Calculated properties

crystal, symmetry, system, method, result
BeZnSi2P4, I-4, "Ni_{Zn} defect, optimal growth conditions for forming the defect", r2SCAN with HSE06 band edges, formation energy with the Fermi level at midgap 0.80 eV
CrTeSe, C2/m, -, r2SCAN+rVV10, enthalpy of formation -0.48 eV atom⁻¹